Simulation summary

According to r2SCAN+rVV10, AgBSe₂ (P1̄) has a gap slope with pressure of -258 meV/GPa, a calculated gap slope with log volume of 4.74 eV, a calculated least direct gap slope with log volume of 3.88 eV and a hydrostatic bulk modulus of 18.4 GPa.
At the r2SCAN+rVV10 level, C₁₀H₈N₆O₄Tl₂ (P2₁/c) shows a gap slope with pressure of -74.9 meV/GPa, a calculated gap slope with log volume of 1.42 eV, a calculated least direct gap slope with log volume of 1.42 eV and a hydrostatic bulk modulus of 18.9 GPa.
According to r2SCAN, ZnNbF₆ (P1̄) has a gap slope with pressure of -102 meV/GPa, a calculated gap slope with log volume of 1.56 eV, a calculated least direct gap slope with log volume of 0.50 eV, a log moment slope with log volume of 0.03 and a hydrostatic bulk modulus of 15.3 GPa.
At the r2SCAN+rVV10 level, AgAlSnTe₄ (I4̄) shows a gap slope with pressure of -113 meV/GPa, a calculated gap slope with log volume of 3.41 eV, a calculated least direct gap slope with log volume of -0.89 eV and a hydrostatic bulk modulus of 30.3 GPa.
At the r2SCAN level, Hf₂ZrPd₄Sb₄ (I4̄2m) shows a gap slope with pressure of 10.5 meV/GPa, a calculated gap slope with log volume of -1.20 eV, a calculated least direct gap slope with log volume of -0.63 eV and a hydrostatic bulk modulus of 114 GPa.
At the r2SCAN level, ZnAlON (Pmc2₁) shows a gap slope with pressure of 21.2 meV/GPa, a calculated gap slope with log volume of -3.43 eV, a calculated least direct gap slope with log volume of -3.43 eV and a hydrostatic bulk modulus of 162 GPa.
At the r2SCAN level, Ag₂ScGaS₄ (I4̄) shows a gap slope with pressure of 2.7 meV/GPa, a calculated gap slope with log volume of -0.17 eV, a calculated least direct gap slope with log volume of -1.82 eV and a hydrostatic bulk modulus of 63.8 GPa.
According to r2SCAN+U, Sr₂TaMoO₆ (I4/m) has a gap slope with pressure of -14.8 meV/GPa, a calculated gap slope with log volume of 2.50 eV, a calculated least direct gap slope with log volume of 1.74 eV, a log moment slope with log volume of 0.21 and a hydrostatic bulk modulus of 169 GPa.
At the r2SCAN+rVV10 level, RhSbSe₄ (C2/m) shows a gap slope with pressure of -145 meV/GPa, a calculated gap slope with log volume of 4.54 eV, a calculated least direct gap slope with log volume of 2.93 eV and a hydrostatic bulk modulus of 31.2 GPa.
According to r2SCAN, KGdMo2O8 (P-1) has a gap slope with pressure of -23.0 meV/GPa, a calculated gap slope with log volume of 1.16 eV, a calculated least direct gap slope with log volume of 1.28 eV, a log moment slope with log volume of 0.01 and a hydrostatic bulk modulus of 50.5 GPa.
According to r2SCAN, Sr₅Ta₄O₁₅ (P3̄m1) has a gap slope with pressure of -8.8 meV/GPa, a calculated gap slope with log volume of 1.20 eV, a calculated least direct gap slope with log volume of 1.52 eV and a hydrostatic bulk modulus of 136 GPa.
At the r2SCAN+rVV10 level, SrIn₂S₄ (Fddd) shows a gap slope with pressure of 34.7 meV/GPa, a calculated gap slope with log volume of -1.39 eV, a calculated least direct gap slope with log volume of -1.44 eV and a hydrostatic bulk modulus of 40.1 GPa.
At the r2SCAN level, Rb2TiSi3O9 (P63/m) shows a gap slope with pressure of 54.0 meV/GPa, a calculated gap slope with log volume of -4.20 eV, a calculated least direct gap slope with log volume of -4.20 eV and a hydrostatic bulk modulus of 77.9 GPa.
At the r2SCAN+rVV10 level, Ba2CaSnSe4 (P2/m) shows a gap slope with pressure of -108 meV/GPa, a calculated gap slope with log volume of 5.03 eV, a calculated least direct gap slope with log volume of 1.05 eV and a hydrostatic bulk modulus of 46.5 GPa.
According to r2SCAN, Ba₂HfTiO₆ (P4mm) has a gap slope with pressure of 13.3 meV/GPa, a calculated gap slope with log volume of -2.03 eV, a calculated least direct gap slope with log volume of -2.12 eV and a hydrostatic bulk modulus of 152 GPa.
At the r2SCAN+rVV10 level, Cd4BeTe5 (I-4) shows a gap slope with pressure of 79.7 meV/GPa, a calculated gap slope with log volume of -3.65 eV, a calculated least direct gap slope with log volume of -3.65 eV and a hydrostatic bulk modulus of 45.7 GPa.